{"formula": "ordered SrTe0.75Se0.25", "sg": "Pm-3m, no. 221", "xc": "LDA (VWN)", "remark": "doubtful: it includes the strain energy of another functional's geometry", "energy of mixing from SrSe and SrTe in the Fm-3m structure [meV/atom]": 29.51}
{"formula": "ordered SrTe0.5Se0.5", "sg": "P4/mmm, no. 123", "xc": "PBE+D3(BJ)", "energy of mixing from SrSe and SrTe in the Fm-3m structure [meV/atom]": 27.75}